monoclinic RbNpGeO5 (space group C2/c, #15) / DFT (r2SCAN) / mean electron mass: 6.60 m_e
orthorhombic Ca3MgIr3 (space group Cmcm, #63) / DFT (r2SCAN) / electrons per atom (filled shells, Ir 5d): 8.5 / band centre from the Fermi level (filled shells, Ir 5d): -2.49 eV
YPd (space group Pnma) / DFT (r2SCAN) / interband ε2 (3 eV): 8.6 / interband ε2 (5 eV): 6.8
monoclinic Ca2YMoO6 (space group C2/m, #12) / r²SCAN+U / electron density of states mass: 2.5 m_e / effective density of conduction states at 300 K: 1e+20 per cm³ / distance to the next conduction band of its spin: 0.13 eV / hole mass: 7.6 m_e / hole density of states mass: 11 m_e / effective density of valence states at 300 K: 9.6e+20 per cm³
Sc2Co5AlB2 (space group P4/mbm) / DFT (r2SCAN) / magnetisation: 0.015 T / spin polarisation at Fermi level: -5 %
La2IrPtZn (space group P4/nmm) / DFT (r2SCAN) / volume: 23.9 Å³/atom
monoclinic C8H10BaN2O7 (space group C2/c, #15) / r²SCAN+rVV10 / mean Bader charge (Ba): 1.72 e / mean Bader charge (C): 0.99 e / mean Bader charge (O): -1.28 e / mean Bader charge (N): -1.31 e / mean Bader charge (H): 0.19 e
orthorhombic In5Te (space group Cmmm, #65) / DFT (r2SCAN) / unscreened plasma energy of free electrons: 4.99 eV / least unscreened plasma energy over polarisations: 4.59 eV / lowest plasmon: 11.49 eV / plasmonic quality −ε1/ε2 at 633 nm: 0.89 / sunlight absorbed by an opaque piece: 23 % / daylight through a 10 nm film: 13 %